First-principles data

compound  symmetry  functional  result
In2Pt18TiHf3  No. 107  DFT (r2SCAN)  density of states within about 0.4 eV of the Fermi energy 0.388 states/eV per atom; ΔE_mix vs. P4/mmm Ti2Pt9In and P4/mmm Hf2Pt9In 2.682 meV atom⁻¹
Bi2FeF8  No. 12  DFT-PBEsol  V/N 14 Å3/atom